Compound	Space group	System	Method	Result
Cr1 N4 Ta4 W3	I4mm	(001) biaxial strain, ε = -1.5%	r²SCAN	density of states within about 0.4 eV of the Fermi level 0.271 states/eV per atom; mean in-plane stress, positive in tension -10.38 GPa
Magnéli phase W₁₈O₄₉	-	-	GGA-PBEsol	density of states within about 0.4 eV of the Fermi level 0.188 states/eV per atom
Cu1 Fe3 Ni7 Pt1	Pmmm	-	vdW-DF2	density of states within about 0.4 eV of the Fermi level 0.858 states/eV per atom; spin polarisation near the Fermi level -63.11 %; largest spin moment on one atom 2.958 μB
Cr1 N7 Ti5 Zr1	R3m	-	r2SCAN-L	density of states within about 0.4 eV of the Fermi level 0.384 states/eV per atom; spin polarisation near the Fermi level -6.14 %; largest spin moment on one atom 2.340 μB